Q: What does r²SCAN+rVV10 give for a surface Ru atom (bonded to 6 Al and 4 Ru, and to C and Co of the adsorbate; 0.2 Å above the adsorbate-free surface's top heavy atom; one of 2 alike) beside reacted dicobalt hexacarbonyl tert-butylacetylene (split into C10H9Co2O4 (on Al and Ru), 2 × CO (on Ru) and H (on Ru)) on clean RuAl(110) slab (adsorbed at an areal density of 1.00/nm²) (remark: other products may be lower)?
A: The d_min(Ru–Al) is 2.53 Å, the max. Ru-Al bond distance is 2.75 Å, the shortest Ru–Ru bond length is 2.97 Å, the d_max(Ru–Ru) is 3.12 Å, the distance from surface Ru to the bonded C atom of the adsorbate is 1.87 Å and the distance from surface Ru to the bonded Co atom of the adsorbate is 3.07 Å.